## ordered Si0.5Ge0.5 (#69)
BEEF-vdW results
lowest optical phonon at the zone centre (negative if imaginary): 114.2 cm⁻¹

## LuAsTe (P4/nmm)
BEEF-vdW results
lowest optical phonon at the zone centre (negative if imaginary): 48.02 cm⁻¹

## CaMgRb2I6 (Pm)
r2SCAN+rVV10 results
lowest optical phonon at the zone centre (negative if imaginary): 26.47 cm⁻¹

## Lu2Ni2Ga (Immm)
DFT-r2SCAN results
lowest optical phonon at the zone centre (negative if imaginary): 107.7 cm⁻¹